Calculated properties

[PBEsol (partly with r²SCAN force constants) + T-matrix and Boltzmann transport] indium arsenide (InAs), Ti at the In position (Ti_{In}), q = +1, defect density 1×10²⁰ cm⁻³, without phonon-carrier scattering (remark: the same calculation in r2SCAN missed its lab check on dopants that give free carriers; the defect's scattering is probably a little low; the host's gap nearly or wholly closes in this functional): lattice thermal conductivity at 200 K = 17.7 W/(m K), lattice thermal conductivity at 400 K = 9.65 W/(m K), lattice thermal conductivity at 600 K = 6.46 W/(m K)
[HSE06 on r²SCAN geometries] In-Ga-Zn oxide (amorphous, 2:1:1 metal atomic ratio), In atom (bonded to 6 O; 3.92 Å from the defect) at an O vacancy (charge 0; the missing O was bonded to 2 Ga and 1 Zn; nearest metals Ga at 1.4 Å, Ga at 1.5 Å, Zn at 2.1 Å, Ga at 2.8 Å and Ga at 3.7 Å) (remark: such values missed their lab check, which had only other elements; a learned potential made the glass): quadrupole coupling C_Q of ¹¹⁵In = 148 MHz
[RPBE on rescaled rev-vdW-DF2 geometries] Sn_Si in NiSi2(111) (Si termination, depth 3.0 Å) (remark: the same calculation in rev-vdW-DF2 missed its lab check on pure metals): substitution energy (Sn taken from solid α-Sn, Si returned to solid Si) = 1.23 eV, segregation energy (from the like site 4.6 Å deep, negative if this site is favored) = -0.04 eV
[rev-vdW-DF2] reaction Al(EtCp)(CH3)* → Al(EtCp)* + CH3* on Al/Ir-terminated IrAl(110) (remark: this method missed its lab check; close to its periodic image, so may depend on the cell's size; a lower path, on which other bonds change too, may exist; a much lower path may exist): activation barrier from the adsorbed reactant = 1.76 eV